Calculated properties

At the LDA level, the (1 0 0) surface of ordered Hf0.5Zr0.5O2 in Pmmn, #59 (thickness t = 5.3 Å) shows a theoretical minimum vertical band gap of 2.452 eV. At the PBE0@PBE level, a 2D form of germanane (germanium monohydride) in P-3m1, #164 (1-layer slab) shows a theoretical minimum vertical band gap of 2.718 eV.